Calculated properties

At the collision-limit rate theory on CCSD(T)//ωB97X-D3(BJ) level, the exchange reaction TaH3Cl2(g) + BH3(g) → TaH4Cl(g) + BH2Cl(g) (remark: not checked against measurements; no saddle was found, and the real rate may be far lower; the pair may be trapped as a complex) shows a log10 of an upper bound on the rate constant in cm³ molecule⁻¹ s⁻¹ (100 °C, high-pressure limit) of -25.1, a log10 of an upper bound on the rate constant in cm³ molecule⁻¹ s⁻¹ (200 °C, high-pressure limit) of -21.5, a log10 of an upper bound on the rate constant in cm³ molecule⁻¹ s⁻¹ (300 °C, high-pressure limit) of -19.1 and a log10 of an upper bound on the rate constant in cm³ molecule⁻¹ s⁻¹ (400 °C, high-pressure limit) of -17.5.
According to collision-limit rate theory on PW6B95-D3(BJ)//ωB97X-D3(BJ), the exchange reaction CoCl2(g) + AlH(CH3)2(g) → CoHCl(g) + Al(CH3)2Cl(g) (remark: not checked against measurements; no saddle was found, and the real rate may be far lower; one step's saddle wasn't found in DFT; the pair may be trapped as a complex) has a log10 of an upper bound on the rate constant in cm³ molecule⁻¹ s⁻¹ (100 °C, high-pressure limit) of -9.5, a log10 of an upper bound on the rate constant in cm³ molecule⁻¹ s⁻¹ (200 °C, high-pressure limit) of -9.4, a log10 of an upper bound on the rate constant in cm³ molecule⁻¹ s⁻¹ (300 °C, high-pressure limit) of -9.4 and a log10 of an upper bound on the rate constant in cm³ molecule⁻¹ s⁻¹ (400 °C, high-pressure limit) of -9.3.